Relaxed structures from a DFT study of P on Mg's site in Mg3CdTe4 (P-43m)

They can include metastable forms and reference structures, such as a clean host or a free molecule. Learned potentials proposed many of the starting structures, and made any amorphous part.

A periodic cell (Cd6Mg17PTe24, charge -2, atomic moments summing to 0.4 μB), relaxed in r2SCAN+rVV10 with forces of up to 0.19 eV/Å left:
48
Lattice="6.4584 -6.4584 6.4584 6.4584 -6.4584 -6.4584 6.4584 12.9167 0" pbc="T T T"
Te 11.33 4.796 -4.959
Te 8.039 -4.664 -4.848
Mg 10.032 6.806 -3.509
Mg 9.607 -6.279 -3.301
Mg 9.589 -0.081 -3.208
Mg 12.826 3.283 -3.185
P 5.341 -4.327 -3.125
Te 7.957 -1.763 -1.788
Te 8.2 4.928 -1.833
Te 8.077 -8.012 -1.675
Te 11.262 -4.743 -1.66
Te 1.724 -1.627 -1.668
Te 14.542 -1.634 -1.662
Te 11.194 1.637 -1.66
Te 4.905 1.662 -1.652
Te 10.898 7.707 -0.912
Mg 9.612 -3.112 -0.095
Cd 6.613 -0.038 -0.113
Cd 12.866 0.014 -0.056
Mg 9.667 3.344 -0.063
Cd 6.591 6.415 -0.052
Mg 9.727 -9.571 -0.017
Cd 12.814 -6.466 -0.02
Mg 16.14 -3.266 -0.04
Cd 0.143 0.068 -0.004
Mg 3.243 3.213 -0.04
Cd 6.627 -6.518 0.236
Mg 3.188 -3.063 0.216
Te 14.5 1.69 1.501
Te 11.387 -8.162 1.639
Te 14.544 -4.839 1.59
Te 11.279 -1.63 1.601
Te 8.118 1.693 1.587
Te 4.846 4.87 1.581
Te 8.208 -4.758 1.72
Te 4.879 -1.468 1.696
Te 11.298 4.745 1.749
Te 8.019 8.129 1.74
Mg 9.858 -6.494 3.173
Mg 6.459 -3.182 3.23
Mg 12.968 -3.199 3.203
Mg 9.698 0.028 3.177
Mg 6.437 3.25 3.173
Mg 9.707 6.488 3.241
Mg 12.983 3.171 3.285
Te 4.845 -4.802 4.82
Te 8.113 -1.577 4.796
Te 11.314 1.585 4.827

A periodic cell (Cd6Mg17PTe24, charge -2, atomic moments summing to 0.5 μB), relaxed in r2SCAN+rVV10 with forces of up to 0.11 eV/Å left:
48
Lattice="6.4584 -6.4584 6.4584 6.4584 -6.4584 -6.4584 6.4584 12.9167 0" pbc="T T T"
Te 11.277 4.844 -4.876
Te 8.093 1.549 -4.826
Te 7.904 -4.672 -4.721
Mg 9.559 -6.304 -3.303
Mg 9.881 0.067 -3.272
Mg 12.96 3.327 -3.261
Mg 9.708 6.473 -3.217
Mg 6.552 3.154 -3.14
P 6.773 -2.223 -2.33
Te 4.807 -4.756 -1.745
Te 4.67 1.713 -1.698
Te 8.085 -8.015 -1.643
Te 11.317 -4.862 -1.649
Te 1.663 -1.622 -1.642
Te 14.542 -1.624 -1.6
Te 11.379 1.767 -1.615
Te 8.169 4.786 -1.6
Te 8.758 -1.147 -1.12
Cd 5.692 -0.693 -0.693
Cd 6.431 6.397 -0.056
Cd 12.764 6.511 -0.11
Mg 9.679 -9.63 -0.018
Cd 12.812 -6.591 0.031
Mg 16.127 -3.258 0.023
Cd 12.885 0.013 0.026
Cd 0.119 0.071 0.026
Mg 9.672 9.575 -0.023
Mg 9.875 -3.301 0.102
Mg 9.64 3.141 0.131
Mg 3.093 3.169 0.069
Te 7.998 -4.78 1.543
Te 7.936 1.555 1.578
Te 14.546 1.648 1.632
Te 4.839 4.764 1.603
Te 8.024 8.044 1.629
Te 11.235 -8.153 1.676
Te 4.651 -1.663 1.714
Te 11.271 4.835 1.655
Te 11.401 -1.643 1.781
Mg 9.626 -6.43 3.08
Mg 6.433 -3.19 3.21
Mg 9.606 0.052 3.155
Mg 6.521 3.197 3.226
Mg 12.928 3.251 3.243
Mg 9.674 6.472 3.247
Te 4.822 -4.819 4.82
Te 8.09 -1.623 4.809
Te 11.263 1.629 4.804

A periodic cell (Cd12Mg35PTe48, atomic moments summing to 0.5 μB), relaxed in r2SCAN+rVV10:
96
Lattice="6.4584 12.9167 6.4584 6.4584 6.4584 -12.9167 -6.4584 12.9167 -6.4584" pbc="T T T"
Te 1.585 20.995 -17.758
Mg 3.236 19.39 -16.094
Te 1.665 17.704 -14.551
Te 4.813 21.043 -14.537
Mg 3.165 22.723 -12.991
Mg 3.283 9.647 -12.883
Cd 0.048 12.895 -12.915
Mg -3.192 16.141 -12.923
Mg 3.271 16.133 -12.893
Cd 0.133 19.355 -12.863
Cd 6.463 25.832 -12.909
Te 4.874 11.328 -11.302
Te 1.675 14.53 -11.259
Te -1.594 17.747 -11.292
Te 4.844 17.753 -11.276
Te 1.691 21.05 -11.267
Te 4.833 24.189 -11.285
P 5.638 8.914 -10.464
Mg 0.01 9.681 -9.681
Mg -3.205 12.913 -9.687
Mg 0.019 16.134 -9.67
Mg 6.469 16.155 -9.673
Mg 3.249 19.382 -9.672
Mg 0.013 22.615 -9.685
Mg 6.473 22.609 -9.688
Mg 3.256 25.832 -9.691
Mg 6.473 29.035 -9.696
Mg 9.614 12.834 -9.569
Mg 3.268 12.934 -9.614
Te 7.948 11.119 -8.249
Te 4.847 8.049 -8.066
Te 1.646 11.281 -8.09
Te -1.653 14.566 -8.061
Te 4.873 14.555 -8.053
Te 1.646 17.738 -8.086
Te 8.118 17.744 -8.08
Te 4.844 21.017 -8.081
Te 1.661 24.2 -8.088
Te 8.135 24.164 -8.078
Te 4.86 27.449 -8.082
Cd 0.037 6.449 -6.467
Cd 6.607 12.836 -6.541
Cd 0.023 12.933 -6.453
Mg 3.256 16.147 -6.453
Cd 6.473 19.375 -6.455
Mg -3.204 9.671 -6.447
Mg 3.272 9.749 -6.443
Mg 9.704 16.127 -6.449
Mg -3.228 16.205 -6.437
Cd -0.003 19.361 -6.443
Mg 3.242 22.603 -6.446
Te 1.671 8.11 -4.848
Te -1.641 11.313 -4.822
Te 4.875 11.318 -4.827
Te 8.113 14.536 -4.824
Te 1.654 14.557 -4.817
Te 4.847 17.741 -4.814
Te 11.313 17.724 -4.83
Te -1.643 17.759 -4.79
Te 1.653 20.994 -4.823
Te 8.105 21.005 -4.805
Te 4.849 24.2 -4.817
Mg -3.207 6.431 -3.216
Mg 3.271 6.476 -3.245
Mg 0.021 9.706 -3.246
Mg 3.254 12.912 -3.234
Mg 0.002 16.146 -3.229
Mg 6.48 16.125 -3.239
Mg 3.245 19.365 -3.222
Mg 9.704 19.352 -3.246
Mg -0.005 22.567 -3.241
Te 1.661 4.828 -1.667
Te 1.675 24.145 -1.672
Te -1.602 8.086 -1.634
Te 4.841 8.1 -1.629
Te 1.644 11.287 -1.635
Te 4.84 14.55 -1.635
Te 1.643 17.736 -1.633
Te 8.117 17.717 -1.641
Te -1.635 20.994 -1.635
Te 4.846 21.001 -1.627
Cd 0.023 25.759 -0.069
Cd 0.133 6.534 -0.027
Mg 3.251 9.703 0.005
Cd 0.002 12.942 -0.012
Cd 6.484 12.922 -0.003
Mg 3.245 16.144 -0.004
Te 4.851 11.29 1.636
Te 1.652 14.556 1.636
Te 8.13 14.553 1.634
Te 4.85 17.739 1.627
Te 1.667 20.993 1.645
Te 1.692 8.115 1.68
Mg 3.24 12.914 3.224
Mg 6.476 16.136 3.212
Te 4.855 14.539 4.812

A periodic cell (Cd6Mg17PTe24, charge +3), relaxed in HSE06:
48
Lattice="6.4584 -6.4584 6.4584 6.4584 -6.4584 -6.4584 6.4584 12.9167 0" pbc="T T T"
Te 8.074 1.678 -4.762
Te 11.311 4.775 -4.765
Te 7.898 -4.69 -4.657
Mg 9.745 0.019 -3.355
Mg 9.639 6.433 -3.356
P 6.458 -3.231 -3.203
Mg 12.956 3.125 -3.229
Mg 9.703 -6.503 -3.088
Te 5.014 -4.69 -1.754
Te 7.908 -1.777 -1.756
Te 11.269 1.564 -1.651
Te 8.114 4.884 -1.656
Te 11.335 -4.88 -1.606
Te 14.583 -1.656 -1.639
Te 4.784 1.709 -1.598
Te 14.595 4.74 -1.594
Mg 9.689 3.225 -0.083
Cd 13.121 -6.399 -0.04
Mg 9.74 -3.349 0.022
Mg 16.151 -3.234 0.011
Mg 3.175 -3.118 0.022
Cd 19.186 -0.063 -0.038
Cd 12.942 -0.032 -0.038
Mg 16.137 3.075 0.02
Mg 3.245 3.378 0.015
Cd 6.447 6.479 -0.038
Cd 6.591 -6.555 0.051
Cd 6.327 0.086 0.051
Te 4.786 -1.597 1.65
Te 11.236 -1.623 1.558
Te 8.125 1.593 1.551
Te 11.251 4.86 1.552
Te 8.141 8.075 1.563
Te 8.127 -4.866 1.651
Te 14.489 1.653 1.66
Te 4.891 4.798 1.659
Te 11.486 -8.232 1.799
Mg 6.457 -3.231 3.209
Mg 12.879 -3.131 3.226
Mg 9.714 0.017 3.198
Mg 6.54 3.176 3.223
Mg 12.836 3.273 3.22
Mg 9.668 6.438 3.202
Mg 9.672 -6.42 3.367
Te 4.821 -4.821 4.783
Te 8.101 -1.644 4.777
Te 11.26 1.644 4.821
Te 14.502 4.87 4.847

A periodic cell (Cd6Mg17PTe24, charge +2, net moment 1 μB), relaxed in HSE06:
48
Lattice="6.4584 -6.4584 6.4584 6.4584 -6.4584 -6.4584 6.4584 12.9167 0" pbc="T T T"
Te 11.325 -1.648 -4.814
Te 8.073 1.66 -4.787
Te 11.298 4.791 -4.788
Te 7.965 -4.745 -4.732
Mg 9.711 0 -3.314
Mg 9.667 6.457 -3.313
P 6.449 -3.224 -3.224
Mg 12.944 3.154 -3.241
Mg 9.688 -6.473 -3.143
Te 4.95 -4.737 -1.71
Te 7.965 -1.721 -1.714
Te 11.274 1.579 -1.656
Te 8.112 4.867 -1.658
Te 11.317 -4.856 -1.626
Te 14.578 -1.647 -1.646
Te 4.788 1.692 -1.61
Te 14.581 4.769 -1.618
Mg 9.693 3.223 -0.067
Cd 6.555 -6.524 0.028
Cd 13.036 -6.424 -0.024
Mg 9.714 -3.306 -0.003
Mg 16.145 -3.236 0.005
Mg 3.202 -3.147 -0.004
Cd 12.937 -0.025 -0.032
Cd 19.245 -0.037 -0.023
Cd 6.361 0.056 0.023
Mg 16.142 3.135 0.014
Mg 3.224 3.331 0.017
Cd 6.452 6.471 -0.036
Te 8.113 -4.845 1.638
Te 4.792 -1.603 1.641
Te 11.248 -1.629 1.573
Te 8.113 1.603 1.566
Te 14.511 1.648 1.646
Te 11.264 4.849 1.57
Te 8.132 8.084 1.57
Te 11.393 -8.159 1.723
Mg 6.454 -3.223 3.214
Mg 12.889 -3.162 3.224
Mg 9.704 0.011 3.2
Mg 6.518 3.198 3.212
Mg 12.864 3.26 3.219
Mg 9.678 6.45 3.201
Mg 9.676 -6.425 3.315
Te 8.058 -8.053 4.834
Te 4.821 -4.818 4.794
Te 8.094 -1.634 4.791
Te 11.266 1.641 4.816

A periodic cell (Cd6Mg17PTe24, charge +1), relaxed in HSE06:
48
Lattice="6.4584 -6.4584 6.4584 6.4584 -6.4584 -6.4584 6.4584 12.9167 0" pbc="T T T"
Te 8.068 -4.828 -4.821
Te 8.096 1.652 -4.809
Te 11.304 4.797 -4.806
Mg 9.7 -0.013 -3.282
Mg 9.696 6.456 -3.276
Mg 9.699 -6.482 -3.193
P 6.484 -3.253 -3.248
Mg 12.933 3.181 -3.225
Te 4.896 -4.792 -1.666
Te 8.035 -1.68 -1.679
Te 8.113 4.843 -1.652
Te 11.311 -4.86 -1.628
Te 14.57 -1.652 -1.643
Te 11.268 1.603 -1.646
Te 4.821 1.661 -1.639
Te 14.589 4.773 -1.628
Cd 6.529 -6.493 -0.004
Cd 13.006 -6.454 -0.013
Mg 9.697 -3.284 -0.018
Mg 3.226 -3.208 -0.004
Mg 16.161 -3.233 -0.003
Cd 6.412 0.016 0.004
Cd 12.926 -0.017 -0.028
Mg 9.686 3.222 -0.029
Mg 16.167 3.161 0.01
Mg 3.245 3.267 0.004
Cd 6.464 6.463 -0.02
Te 8.126 -4.854 1.637
Te 4.821 -1.64 1.637
Te 11.262 -1.643 1.587
Te 8.101 1.613 1.602
Te 14.54 1.628 1.634
Te 4.857 4.809 1.635
Te 11.28 4.836 1.59
Te 8.118 8.083 1.61
Te 11.366 -8.136 1.671
Mg 6.475 -3.247 3.217
Mg 12.914 -3.185 3.213
Mg 9.698 -0.006 3.205
Mg 6.487 3.204 3.225
Mg 12.887 3.23 3.204
Mg 9.688 6.444 3.213
Mg 9.707 -6.472 3.266
Te 4.837 -4.836 4.801
Te 8.111 -1.652 4.8
Te 11.275 1.628 4.81
Te 14.548 4.811 4.811
Cd 12.872 6.417 6.434

A periodic cell (Cd6Mg17PTe24, net moment 1 μB), relaxed in HSE06:
48
Lattice="6.4584 -6.4584 6.4584 6.4584 -6.4584 -6.4584 6.4584 12.9167 0" pbc="T T T"
Te 8.116 -4.878 -4.894
Te 11.293 4.811 -4.857
Mg 9.676 0.01 -3.291
Mg 12.924 3.213 -3.253
Mg 9.691 6.459 -3.295
Mg 9.694 -6.471 -3.236
P 6.797 -3.556 -2.92
Te 11.279 -4.821 -1.658
Te 14.556 -1.634 -1.662
Te 11.277 1.622 -1.666
Te 4.793 1.652 -1.68
Te 8.114 4.833 -1.661
Te 14.556 4.807 -1.657
Te 8.112 -1.599 -1.597
Te 11.284 8.051 -1.608
Mg 9.737 -9.631 0.02
Cd 12.832 -6.503 0.021
Mg 3.219 -3.191 -0.023
Mg 9.706 -3.243 0
Mg 16.137 -3.241 -0.023
Cd 6.393 0.048 -0.015
Cd 12.922 -0.004 -0.028
Mg 9.697 3.227 -0.028
Mg 3.211 3.27 -0.049
Cd 6.459 6.449 -0.032
Cd 12.945 6.412 0.01
Te 8.104 -4.838 1.615
Te 14.525 -4.831 1.593
Te 4.834 -1.642 1.618
Te 11.296 -1.63 1.622
Te 8.088 1.639 1.601
Te 14.562 1.641 1.589
Te 4.822 4.817 1.608
Te 11.285 4.801 1.632
Te 8.099 8.09 1.593
Te 11.37 -8.183 1.692
Mg 9.743 -6.505 3.139
Mg 6.479 -3.24 3.208
Mg 12.932 -3.227 3.214
Mg 9.679 -0.002 3.2
Mg 6.46 3.227 3.21
Mg 12.929 3.203 3.212
Mg 9.689 6.461 3.199
Te 8.104 -8.083 4.773
Te 4.805 -4.805 4.791
Te 8.066 -1.604 4.799
Te 11.279 1.624 4.802
Cd 12.874 6.438 6.376

A periodic cell (Cd6Mg17PTe24, charge -1), relaxed in HSE06:
48
Lattice="6.4584 -6.4584 6.4584 6.4584 -6.4584 -6.4584 6.4584 12.9167 0" pbc="T T T"
Te 7.883 -4.853 -4.841
Te 11.204 -1.53 -4.816
Te 8.086 1.733 -4.804
Te 11.367 4.797 -4.835
P 5.721 -3.669 -3.872
Mg 13.018 3.259 -3.173
Mg 9.695 6.363 -3.225
Mg 9.536 -6.481 -3.138
Mg 9.564 0.012 -3.126
Te 11.173 -4.699 -1.721
Te 1.761 -1.741 -1.741
Te 7.929 -1.668 -1.744
Te 14.55 -1.641 -1.662
Te 11.287 1.659 -1.655
Te 8.051 4.77 -1.617
Te 11.32 7.88 -1.621
Te 4.735 1.719 -1.513
Te 14.763 4.592 -1.48
Cd 12.963 -6.207 -0.151
Mg 9.555 -3.079 -0.075
Cd 6.505 -0.017 -0.056
Cd 6.65 -6.6 -0.03
Mg 3.356 -3.289 -0.046
Mg 16.169 -3.192 0.017
Cd 12.891 -0.015 -0.046
Mg 9.697 3.221 0.013
Cd 6.462 6.47 -0.008
Mg 3.091 3.317 0.089
Mg 10.26 -10.079 0.543
Te 11.28 -7.719 1.489
Te 8.058 -4.757 1.618
Te 11.245 -1.615 1.613
Te 4.747 -1.544 1.628
Te 8.059 1.667 1.642
Te 11.318 4.809 1.628
Te 8.127 8.103 1.602
Te 14.535 1.521 1.662
Mg 9.688 -6.332 3.243
Mg 6.385 -3.173 3.19
Mg 9.671 0.028 3.208
Mg 12.93 3.178 3.195
Mg 6.399 3.297 3.167
Mg 9.696 6.446 3.197
Mg 12.815 -3.225 3.256
Te 8.041 -1.577 4.798
Te 11.27 1.644 4.824
Te 11.353 8.011 4.787
Cd 13.011 6.307 6.316

A periodic cell (Cd6Mg17PTe24, charge -2, net moment 1 μB), relaxed in HSE06:
48
Lattice="6.4584 -6.4584 6.4584 6.4584 -6.4584 -6.4584 6.4584 12.9167 0" pbc="T T T"
Cd 6.582 -6.336 -6.41
Te 11.27 -1.604 -4.855
Te 11.28 4.933 -4.858
Te 8 -4.676 -4.712
Mg 9.695 -6.383 -3.418
Mg 12.89 3.293 -3.284
Mg 9.804 6.743 -3.309
Mg 9.573 -0.043 -3.235
P 4.404 -3.947 -2.54
Te 7.978 -1.748 -1.812
Te 8.082 4.922 -1.774
Te 8.245 -8.148 -1.739
Te 11.296 -4.806 -1.72
Te 14.568 -1.57 -1.721
Te 11.211 1.689 -1.74
Te 4.881 1.655 -1.608
Te 11.084 7.197 -0.796
Mg 3.433 -3.187 -0.255
Mg 9.653 -3.137 -0.165
Cd 6.639 -0.036 -0.103
Cd 12.848 0.044 -0.131
Mg 9.703 3.37 -0.099
Mg 9.812 -9.661 0.003
Cd 12.854 -6.481 -0.036
Mg 16.141 -3.144 -0.011
Mg 3.178 3.161 0.036
Cd 6.522 6.459 0.019
Cd 6.986 -6.765 0.33
Te 4.902 -1.616 1.543
Te 11.268 -1.604 1.55
Te 14.472 1.667 1.479
Te 11.407 -8.159 1.643
Te 14.529 -4.787 1.567
Te 8.154 1.711 1.571
Te 8.111 8.225 1.559
Te 8.31 -4.763 1.718
Te 11.35 4.717 1.737
Mg 9.72 6.548 3.116
Mg 9.866 -6.54 3.227
Mg 6.489 -3.212 3.181
Mg 12.888 -3.203 3.188
Mg 9.706 0.04 3.183
Mg 6.466 3.257 3.167
Mg 12.99 3.144 3.31
Te 8.073 -8.022 4.804
Te 4.876 -4.825 4.772
Te 8.132 -1.614 4.786
Te 11.272 1.624 4.872

A periodic cell (Cd6Mg17PTe24, charge -3), relaxed in HSE06 with forces of up to 0.21 eV/Å left:
48
Lattice="6.4584 -6.4584 6.4584 6.4584 -6.4584 -6.4584 6.4584 12.9167 0" pbc="T T T"
Cd 6.634 -6.494 -6.317
Te 11.085 -1.583 -4.803
Te 11.365 4.792 -4.724
Te 8.061 -4.976 -4.53
Mg 8.391 -0.832 -4.054
Mg 12.845 -3.085 -3.285
Mg 9.728 -6.616 -3.198
Mg 6.362 3.283 -3.115
Mg 9.781 6.425 -3.067
Mg 12.958 3.176 -3.041
Te 11.204 -4.697 -1.733
Te 14.603 -1.608 -1.651
Te 11.188 1.564 -1.716
Te 4.968 -4.937 -1.553
Te 1.768 -1.693 -1.552
Te 7.885 -1.767 -1.538
Te 4.723 1.75 -1.457
Te 8.058 4.835 -1.531
Te 8.267 -8.241 -1.442
Cd 13.042 -6.151 -0.306
Cd 12.94 0.134 -0.115
Mg 9.65 -3.112 0.005
Cd 6.474 0.033 -0.013
Mg 9.79 3.214 -0.032
Mg 9.838 9.53 0.031
Mg 16.199 -3.157 0.061
Cd 6.391 6.435 0.121
Cd 12.983 6.37 0.074
Mg 2.763 3.268 0.183
Mg 9.951 -9.726 0.25
P 13.16 -8.362 0.768
Te 11.402 -1.573 1.552
Te 8.076 1.765 1.63
Te 8.228 -4.894 1.681
Te 14.507 -4.597 1.666
Te 4.919 -1.72 1.684
Te 14.632 1.523 1.688
Te 8.113 8.065 1.723
Te 11.36 4.726 1.751
Te 11.274 -8.683 2.42
Mg 9.884 0.192 3.04
Mg 9.86 -6.472 3.31
Mg 6.63 -3.222 3.281
Mg 13.087 3.187 3.292
Mg 9.807 6.478 3.278
Te 8.409 -1.521 4.514
Te 4.988 -4.854 4.906
Te 11.352 1.697 4.88

A periodic cell (Cd6Mg17PTe24, charge +3), relaxed in DD-RSH-CAM:
48
Lattice="6.4584 -6.4584 6.4584 6.4584 -6.4584 -6.4584 6.4584 12.9167 0" pbc="T T T"
Te 11.342 -1.666 -4.795
Te 8.077 1.682 -4.76
Te 11.307 4.772 -4.762
Te 7.897 -4.681 -4.648
Mg 9.745 0.021 -3.356
Mg 9.639 6.431 -3.357
P 6.459 -3.231 -3.203
Mg 12.956 3.126 -3.228
Mg 9.704 -6.504 -3.086
Te 5.015 -4.678 -1.766
Te 7.907 -1.788 -1.765
Te 11.265 1.568 -1.655
Te 8.118 4.88 -1.66
Te 11.33 -4.874 -1.611
Te 14.586 -1.66 -1.642
Te 4.781 1.714 -1.601
Te 14.6 4.737 -1.597
Mg 9.689 3.225 -0.081
Cd 13.12 -6.399 -0.04
Mg 9.741 -3.351 0.024
Mg 16.151 -3.234 0.011
Mg 3.175 -3.116 0.023
Cd 19.188 -0.064 -0.039
Cd 12.941 -0.032 -0.037
Mg 16.138 3.073 0.018
Mg 3.244 3.379 0.013
Cd 6.447 6.478 -0.037
Cd 6.589 -6.555 0.051
Cd 6.329 0.087 0.051
Te 11.232 -1.629 1.562
Te 8.128 1.598 1.556
Te 11.248 4.855 1.556
Te 8.146 8.08 1.567
Te 8.13 -4.863 1.655
Te 4.782 -1.6 1.653
Te 14.496 1.659 1.665
Te 11.486 -8.242 1.809
Mg 6.457 -3.231 3.211
Mg 12.879 -3.132 3.225
Mg 9.713 0.017 3.197
Mg 6.54 3.177 3.223
Mg 12.835 3.273 3.221
Mg 9.667 6.437 3.201
Mg 9.672 -6.418 3.369
Te 4.817 -4.818 4.779
Te 8.105 -1.647 4.774
Te 11.255 1.647 4.817
Te 14.508 4.864 4.841

A periodic cell (Cd6Mg17PTe24, charge +2, net moment 1 μB), relaxed in DD-RSH-CAM:
48
Lattice="6.4584 -6.4584 6.4584 6.4584 -6.4584 -6.4584 6.4584 12.9167 0" pbc="T T T"
Te 11.319 -1.654 -4.81
Te 8.076 1.663 -4.784
Te 11.294 4.788 -4.785
Te 7.965 -4.736 -4.722
Mg 9.71 0.001 -3.315
Mg 9.667 6.456 -3.314
P 6.45 -3.224 -3.224
Mg 12.943 3.155 -3.241
Mg 9.688 -6.473 -3.142
Te 4.948 -4.727 -1.72
Te 7.966 -1.732 -1.724
Te 11.269 1.583 -1.66
Te 8.116 4.863 -1.662
Te 11.313 -4.85 -1.63
Te 14.581 -1.652 -1.65
Te 4.785 1.697 -1.612
Te 14.586 4.765 -1.621
Mg 9.693 3.223 -0.065
Cd 6.554 -6.524 0.027
Cd 13.036 -6.424 -0.025
Mg 9.714 -3.308 -0.002
Mg 16.145 -3.236 0.005
Mg 3.202 -3.147 -0.003
Cd 12.936 -0.024 -0.032
Cd 19.247 -0.037 -0.023
Cd 6.362 0.056 0.022
Mg 16.143 3.134 0.013
Mg 3.223 3.332 0.016
Cd 6.452 6.47 -0.036
Te 8.116 -4.842 1.642
Te 4.788 -1.606 1.645
Te 11.244 -1.634 1.577
Te 8.116 1.607 1.569
Te 11.261 4.845 1.575
Te 8.136 8.089 1.574
Te 11.392 -8.169 1.733
Te 14.517 1.653 1.651
Mg 6.453 -3.223 3.214
Mg 12.889 -3.163 3.223
Mg 9.703 0.011 3.199
Mg 6.518 3.198 3.211
Mg 12.863 3.26 3.22
Mg 9.678 6.449 3.201
Mg 9.677 -6.424 3.316
Te 8.064 -8.058 4.829
Te 4.817 -4.815 4.79
Te 8.097 -1.637 4.788
Te 11.262 1.645 4.812

A periodic cell (Cd6Mg17PTe24, charge +1), relaxed in DD-RSH-CAM:
48
Lattice="6.4584 -6.4584 6.4584 6.4584 -6.4584 -6.4584 6.4584 12.9167 0" pbc="T T T"
Te 8.065 -4.809 -4.8
Te 11.304 -1.652 -4.819
Te 8.097 1.65 -4.808
Te 11.302 4.798 -4.807
Mg 9.7 -0.009 -3.279
Mg 9.693 6.453 -3.277
Mg 9.703 -6.485 -3.196
P 6.47 -3.244 -3.236
Mg 12.935 3.183 -3.228
Te 4.892 -4.789 -1.676
Te 8.037 -1.693 -1.687
Te 8.114 4.839 -1.655
Te 11.303 -4.854 -1.636
Te 14.573 -1.652 -1.648
Te 11.27 1.604 -1.648
Te 4.821 1.656 -1.641
Te 14.59 4.777 -1.63
Cd 6.525 -6.498 0.001
Cd 13.001 -6.45 -0.018
Mg 9.701 -3.286 -0.012
Mg 3.228 -3.202 -0.005
Mg 16.16 -3.235 -0.004
Cd 6.412 0.018 0.003
Cd 12.928 -0.019 -0.026
Mg 9.688 3.223 -0.029
Mg 16.166 3.161 0.006
Mg 3.246 3.264 -0.001
Cd 6.463 6.46 -0.022
Te 8.126 -4.853 1.64
Te 4.823 -1.643 1.634
Te 11.261 -1.644 1.593
Te 8.104 1.613 1.602
Te 14.546 1.632 1.635
Te 11.281 4.83 1.597
Te 8.121 8.086 1.606
Te 11.36 -8.146 1.676
Mg 6.472 -3.247 3.216
Mg 12.912 -3.193 3.215
Mg 9.699 -0.004 3.206
Mg 6.488 3.205 3.221
Mg 12.894 3.23 3.209
Mg 9.69 6.444 3.209
Mg 9.706 -6.467 3.269
Te 4.836 -4.837 4.802
Te 8.11 -1.654 4.799
Te 11.276 1.631 4.808
Te 14.556 4.813 4.809
Cd 12.877 6.417 6.433

A periodic cell (Cd6Mg17PTe24, net moment 1 μB), relaxed in DD-RSH-CAM:
48
Lattice="6.4584 -6.4584 6.4584 6.4584 -6.4584 -6.4584 6.4584 12.9167 0" pbc="T T T"
Te 8.122 -4.871 -4.884
Te 11.288 4.808 -4.853
Te 11.276 -1.645 -4.846
Mg 9.676 0.009 -3.291
Mg 12.924 3.214 -3.252
Mg 9.691 6.459 -3.294
Mg 9.697 -6.472 -3.236
P 6.797 -3.557 -2.92
Te 11.275 -4.817 -1.662
Te 14.559 -1.639 -1.666
Te 11.272 1.626 -1.67
Te 4.791 1.657 -1.683
Te 8.117 4.828 -1.665
Te 14.561 4.803 -1.662
Te 8.119 -1.61 -1.605
Te 11.279 8.057 -1.614
Mg 9.736 -9.632 0.02
Cd 12.834 -6.503 0.02
Mg 3.219 -3.191 -0.023
Mg 9.708 -3.244 0.002
Mg 16.138 -3.241 -0.023
Cd 6.394 0.045 -0.017
Cd 12.921 -0.003 -0.029
Mg 9.697 3.227 -0.027
Mg 3.211 3.27 -0.048
Cd 6.459 6.449 -0.032
Cd 12.945 6.413 0.01
Te 8.107 -4.834 1.619
Te 14.529 -4.826 1.596
Te 4.83 -1.647 1.621
Te 11.292 -1.633 1.625
Te 8.091 1.642 1.603
Te 14.566 1.645 1.594
Te 11.281 4.798 1.635
Te 8.102 8.094 1.597
Te 11.36 -8.183 1.693
Mg 9.742 -6.504 3.141
Mg 6.478 -3.24 3.208
Mg 12.932 -3.227 3.213
Mg 9.679 -0.001 3.199
Mg 6.46 3.226 3.21
Mg 12.929 3.204 3.212
Mg 9.688 6.461 3.199
Te 8.107 -8.087 4.771
Te 4.801 -4.801 4.787
Te 8.071 -1.608 4.794
Te 11.275 1.628 4.798
Cd 12.874 6.44 6.379

A periodic cell (Cd6Mg17PTe24, charge -1), relaxed in DD-RSH-CAM:
48
Lattice="6.4584 -6.4584 6.4584 6.4584 -6.4584 -6.4584 6.4584 12.9167 0" pbc="T T T"
Te 7.886 -4.847 -4.835
Te 11.201 -1.536 -4.814
Te 8.087 1.736 -4.802
Te 11.363 4.793 -4.831
P 5.723 -3.672 -3.875
Mg 13.017 3.257 -3.174
Mg 9.693 6.359 -3.224
Mg 9.538 -6.479 -3.14
Mg 9.567 0.013 -3.13
Te 11.172 -4.696 -1.723
Te 1.764 -1.743 -1.743
Te 7.943 -1.666 -1.741
Te 14.553 -1.646 -1.665
Te 11.282 1.662 -1.658
Te 8.052 4.765 -1.619
Te 11.313 7.886 -1.631
Te 4.732 1.725 -1.519
Te 14.763 4.592 -1.489
Cd 12.962 -6.211 -0.149
Mg 9.557 -3.082 -0.073
Cd 6.502 -0.016 -0.056
Cd 6.648 -6.597 -0.031
Mg 3.356 -3.289 -0.047
Mg 16.169 -3.193 0.018
Cd 12.892 -0.015 -0.046
Mg 9.697 3.221 0.013
Cd 6.461 6.47 -0.007
Mg 3.09 3.316 0.09
Mg 10.259 -10.078 0.541
Te 11.276 -7.726 1.496
Te 8.062 -4.752 1.623
Te 4.744 -1.55 1.632
Te 11.242 -1.619 1.617
Te 8.062 1.67 1.644
Te 11.315 4.806 1.631
Te 8.133 8.107 1.605
Te 14.54 1.524 1.667
Mg 9.688 -6.332 3.242
Mg 6.386 -3.173 3.192
Mg 9.67 0.028 3.208
Mg 12.931 3.179 3.196
Mg 6.398 3.296 3.166
Mg 9.696 6.447 3.198
Mg 12.815 -3.224 3.254
Te 8.046 -1.581 4.795
Te 11.266 1.648 4.819
Te 11.35 8.015 4.784
Cd 13.01 6.309 6.32
